Calculated properties

crystal, symmetry, functional, volume per atom [Å3/atom]
tetragonal LiAgHgBr4, "I-4, #82", DFT (LDA), 27.2
tetragonal CaCu4Zn2, "I4/mmm, #139", DFT-PBEsol, 14.3